Within PET-OMat-S (machine-learned potential), AgCuAu₂Sn₂ (Immm) is found to have a bulk elastic modulus of 83 GPa.

Within PET-OMat-S (machine-learned potential), Mn₂Fe₅ (P-1) is found to have a bulk elastic modulus of 182 GPa.

Nb₃V₃C₄ (Amm2) was studied in DFT-r2SCAN, where its bulk elastic modulus equals 266 GPa.

Cs₂Ag₄BrCl₅ (Amm2) was studied in SevenNet-l3i5 (machine-learned potential), where its bulk elastic modulus equals 8 GPa.

Within PET-OMat-S (machine-learned potential), TiMoCo6Al4 (I4/mmm) is found to have a bulk elastic modulus of 183 GPa.

VMoFe₂ (P4/mmm) was studied in DFT-r2SCAN, where its bulk elastic modulus equals 272 GPa.

In₂GeSTe₂ (P3m1) was studied in DFT-r2SCAN, where its bulk elastic modulus equals 30 GPa.

Sc₄Zr₂Al₂SiC (I4/mmm) was studied in GAM, where its bulk elastic modulus equals 102 GPa.